{"compound": "an O vacancy near the interface of monoclinic HfO2(001) on amorphous SiO2", "system": "2.0 Å into the amorphous SiO2 from interface 1", "method": "DFT (r2SCAN)", "remark": "one site in one model; a nearby site is lower; a lower state of another sort isn't counted; the same calculation in HSE06 missed its lab check", "height of the +2/0 charge-state transition level above the valence band maximum of monoclinic HfO2 [eV]": 3.36}